Q: What does DFT-r2SCAN give for a (010)-oriented Ti2Zr3N5 surface (space group Immm, no. 71) (8.9 Å film)?
A: The mean distance to the nearest neighbour is 2.140 Å, the distance between the film's outermost nuclei is 6.928 Å and the shortest distance between two atoms is 2.023 Å.

Q: What does DFT-r2SCAN give for the (10-10) surface of ZrV2 (space group P63/mmc) (8.9 Å film)?
A: The mean distance to the nearest neighbour is 2.619 Å, the distance between the film's outermost nuclei is 7.494 Å and the shortest distance between two atoms is 2.396 Å.